First-principles data

Zr3InN (space group Cmcm), interstitial chlorine by DFT-r2SCAN => binding energy of a single interstitial Cl atom -1.04 eV, relaxation volume Ω_rel of an interstitial chlorine atom 19.8 Å^3, change in total magnetic moment of the cell on adding one Cl atom 0.00 μ_B
YGe64 (space group P-43m), interstitial chlorine by DFT-r2SCAN (remark: with the framework broken) => binding energy of a single interstitial Cl atom 0.01 eV